{"formula": "AuPd8Sr3", "sg": "R-3m", "xc": "DFT-r2SCAN", "reflectivity (450 nm) [%]": 51, "reflectivity (550 nm) [%]": 54, "reflectivity (633 nm) [%]": 57, "reflectivity (650 nm) [%]": 57}
{"formula": "Pd2PtSn", "sg": "F-43m", "xc": "DFT-r2SCAN", "reflectivity (450 nm) [%]": 42, "reflectivity (550 nm) [%]": 51, "reflectivity (633 nm) [%]": 61, "reflectivity (650 nm) [%]": 62}
{"formula": "Ca2PRh", "sg": "Amm2", "xc": "DFT-r2SCAN", "reflectivity (450 nm) [%]": 40, "reflectivity (550 nm) [%]": 45, "reflectivity (633 nm) [%]": 46, "reflectivity (650 nm) [%]": 46}
{"formula": "HfTiSbAs", "sg": "P-3m1", "xc": "DFT-r2SCAN", "reflectivity (450 nm) [%]": 48, "reflectivity (550 nm) [%]": 46, "reflectivity (633 nm) [%]": 49, "reflectivity (650 nm) [%]": 48}